{"compound": "spinel MnO4Rh2", "method": "r2SCAN", "average screening contribution to the O 1s shift [eV]": 0.54}
{"compound": "Mg4O5V", "space_group": "I4/m", "method": "r2SCAN", "average screening contribution to the O 1s shift [eV]": 2.18}